First-principles data

Zn4Pd (Immm, orthorhombic), keeping the PdCu4 lattice by PET-OMAD-S (machine-learned potential) → Hill-averaged shear modulus G_H 52.37 GPa, isotropic Young's modulus in the Voigt–Reuss–Hill (VRH) scheme 145.9 GPa, Hill-averaged Poisson ratio 0.393, longitudinal sound speed in the polycrystalline material 5.407 km s⁻¹, S-wave velocity of the polycrystalline material 2.271 km s⁻¹, elastic Debye temperature θ_D 333.7 K
TiNa2F6 (P-31m, trigonal) by DFT (PBEsol) → Hill-averaged shear modulus G_H 25.16 GPa, isotropic Young's modulus in the Voigt–Reuss–Hill (VRH) scheme 64.14 GPa, second-order elastic constant C11 73.63 GPa, second-order elastic constant C12 27.48 GPa, second-order elastic constant C13 36.58 GPa
Ga6Ti5ScLa3 (F222, orthorhombic) by MACE-MPA-0 (machine-learned potential) → Hill-averaged shear modulus G_H 15.14 GPa, isotropic Young's modulus in the Voigt–Reuss–Hill (VRH) scheme 41.92 GPa, Hill-averaged Poisson ratio 0.384, longitudinal sound speed in the polycrystalline material 3.794 km s⁻¹, S-wave velocity of the polycrystalline material 1.644 km s⁻¹, elastic Debye temperature θ_D 196.9 K
AuTa4 (I4/m, tetragonal) by SevenNet-0 (machine-learned potential) (remark: doubtful: it relaxed to a cell whose proportions differ from the given one's by over 8%) → Hill-averaged shear modulus G_H 19.35 GPa, isotropic Young's modulus in the Voigt–Reuss–Hill (VRH) scheme 55.96 GPa, second-order elastic constant C11 185.6 GPa, second-order elastic constant C12 153.9 GPa, second-order elastic constant C13 172.2 GPa, second-order elastic constant C33 216.5 GPa
Pd2ZrSc3 (P4/mmm, tetragonal) by MACE-MPA-0 (machine-learned potential) → Hill-averaged shear modulus G_H 36.53 GPa, isotropic Young's modulus in the Voigt–Reuss–Hill (VRH) scheme 95.85 GPa, second-order elastic constant C11 136.3 GPa, second-order elastic constant C12 52.98 GPa, second-order elastic constant C13 68.35 GPa, second-order elastic constant C33 113.3 GPa
Ga8IrCu3 (Pm-3m, cubic) by r2SCAN meta-GGA → Hill-averaged shear modulus G_H 34.17 GPa, isotropic Young's modulus in the Voigt–Reuss–Hill (VRH) scheme 92.28 GPa, second-order elastic constant C11 130.8 GPa, second-order elastic constant C12 88.73 GPa, second-order elastic constant C44 47.32 GPa, Hill-averaged Poisson ratio 0.350
Cu2BeGeSe4 (Ama2, orthorhombic) by MACE-MPA-0 (machine-learned potential) → Hill-averaged shear modulus G_H 19.85 GPa, isotropic Young's modulus in the Voigt–Reuss–Hill (VRH) scheme 53.36 GPa, Hill-averaged Poisson ratio 0.344, longitudinal sound speed in the polycrystalline material 4.017 km s⁻¹, S-wave velocity of the polycrystalline material 1.959 km s⁻¹, elastic Debye temperature θ_D 237.3 K
AlNi6Mo5 (Immm, orthorhombic) by MACE-MPA-0 (machine-learned potential) → Hill-averaged shear modulus G_H 68.47 GPa, isotropic Young's modulus in the Voigt–Reuss–Hill (VRH) scheme 185.0 GPa, Hill-averaged Poisson ratio 0.351, longitudinal sound speed in the polycrystalline material 5.717 km s⁻¹, S-wave velocity of the polycrystalline material 2.740 km s⁻¹, elastic Debye temperature θ_D 389.8 K
CuCdGaS3 (Cm), P1 order with 57% unlike pairs by SevenNet-0 (machine-learned potential) → Hill-averaged shear modulus G_H 22.12 GPa, isotropic Young's modulus in the Voigt–Reuss–Hill (VRH) scheme 59.29 GPa, maximum phonon frequency at Γ (simulation cell) 327.1 cm⁻¹, relative energy vs. Cm ordering 10.81 meV/atom, Hill-averaged Poisson ratio 0.340, longitudinal sound speed in the polycrystalline material 4.535 km s⁻¹
Hg3MgS2Se2 (R3m, rhombohedral) by MACE-MPA-0 (machine-learned potential) → Hill-averaged shear modulus G_H 14.72 GPa, isotropic Young's modulus in the Voigt–Reuss–Hill (VRH) scheme 39.77 GPa, second-order elastic constant C11 66.75 GPa, second-order elastic constant C12 37.31 GPa, second-order elastic constant C13 29.13 GPa, second-order elastic constant C33 74.88 GPa
Mg4Cd2Se3S3 (P1, triclinic) by PET-OMAD-S (machine-learned potential) → Hill-averaged shear modulus G_H 14.91 GPa, isotropic Young's modulus in the Voigt–Reuss–Hill (VRH) scheme 40.82 GPa, Hill-averaged Poisson ratio 0.369, longitudinal sound speed in the polycrystalline material 4.438 km s⁻¹, S-wave velocity of the polycrystalline material 2.024 km s⁻¹, elastic Debye temperature θ_D 232.6 K
BiCuS (P1, triclinic) by PET-OMat-S (machine-learned potential) → Hill-averaged shear modulus G_H 8.15 GPa, isotropic Young's modulus in the Voigt–Reuss–Hill (VRH) scheme 22.34 GPa, Hill-averaged Poisson ratio 0.371, longitudinal sound speed in the polycrystalline material 2.373 km s⁻¹, S-wave velocity of the polycrystalline material 1.075 km s⁻¹, elastic Debye temperature θ_D 125.2 K
Ga2Li2S3Te (C2, monoclinic) by SevenNet-0 (machine-learned potential) → Hill-averaged shear modulus G_H 14.75 GPa, isotropic Young's modulus in the Voigt–Reuss–Hill (VRH) scheme 38.81 GPa, Hill-averaged Poisson ratio 0.316, longitudinal sound speed in the polycrystalline material 3.980 km s⁻¹, S-wave velocity of the polycrystalline material 2.065 km s⁻¹, elastic Debye temperature θ_D 243.3 K
PtIr7 (Fmm2, orthorhombic) by PET-OMat-S (machine-learned potential) → Hill-averaged shear modulus G_H 97.95 GPa, isotropic Young's modulus in the Voigt–Reuss–Hill (VRH) scheme 266.7 GPa, Hill-averaged Poisson ratio 0.361, longitudinal sound speed in the polycrystalline material 4.558 km s⁻¹, S-wave velocity of the polycrystalline material 2.123 km s⁻¹, elastic Debye temperature θ_D 290.4 K
In2PAs (P3m1, trigonal) by GFN1-xTB (tight binding) → Hill-averaged shear modulus G_H 19.56 GPa, isotropic Young's modulus in the Voigt–Reuss–Hill (VRH) scheme 52.99 GPa, second-order elastic constant C11 88.33 GPa, second-order elastic constant C12 48.90 GPa, second-order elastic constant C13 40.55 GPa, second-order elastic constant C33 109.3 GPa
Cd3MgSeTe3 (Cm, monoclinic) by PET-OMAD-S+D3(BJ) (machine-learned potential) → Hill-averaged shear modulus G_H 11.90 GPa, isotropic Young's modulus in the Voigt–Reuss–Hill (VRH) scheme 32.80 GPa, Hill-averaged Poisson ratio 0.379, longitudinal sound speed in the polycrystalline material 3.331 km s⁻¹, S-wave velocity of the polycrystalline material 1.472 km s⁻¹, elastic Debye temperature θ_D 157.3 K